First-principles data

## germanium diselenide (I$\bar{4}$2d), Sn replacing Ge, 1 in 10
DFT-r2SCAN results
calculated largest energy gap near the Fermi level: 2.026 eV
calculated energy of the lowest unoccupied state relative to the highest occupied state: 2.026 eV
lab value: undoped GeSe2 (amorphous): optical gap = 2.25 eV

## CoPtNi$_{3}$Cu$_{2}$Al$_{7}$ (Amm2)
DFT-r2SCAN results
magnetic moment: 0.1 Bohr magnetons per atom

## Pt$_{3}$AgCu$_{2}$Al$_{2}$ (Pmmm), neutral Cu-on-Al antisite defect, 32-atom cell, from the pure elements
DFT-PBEsol results
formation enthalpy: 1.4 eV

## Sn$_{4}$PtS$_{10}$ (P$\bar{3}$m1), Sb replacing S (site 3 of 5), 1 in 30
rVV10 results
remark: doubtful: the moment doesn't fit the electron count, so bands are partly filled on this k-mesh
net magnetic moment of the simulation cell (spin only): 0.750 μB
maximum site-projected spin moment: 0.172 μB